Calculations on an O vacancy (charge +2; 3.3 Å into the amorphous HfO2 from the interface; nearest its centre are O at 2.2 Å, O at 2.3 Å and O at 2.4 Å) in a stack of amorphous InGaZnO$_4$ capped with amorphous HfO$_2$ with PBEsol on HSE06 geometries (remark: atoms' shifts narrowly missed their lab check; one small model of the interface) yield an initial-state Hf 4f binding-energy shift caused by the defect (one atom 2.6 Å from the defect's centre) of 0.21 eV, an initial-state O 1s binding-energy shift caused by the defect (one atom 2.6 Å from the defect's centre) of 0.41 eV, an initial-state O 1s binding-energy shift caused by the defect (one atom 2.7 Å from the defect's centre) of 0.38 eV, an initial-state O 1s binding-energy shift caused by the defect (mean over 2 atoms 3.1 Å from the defect's centre) of 0.33 eV, an initial-state O 1s binding-energy shift caused by the defect (one atom 3.2 Å from the defect's centre, the lower in value of 2 sorts there) of 0.24 eV and an initial-state O 1s binding-energy shift caused by the defect (one atom 3.2 Å from the defect's centre, the higher in value of 2 sorts there) of 0.41 eV.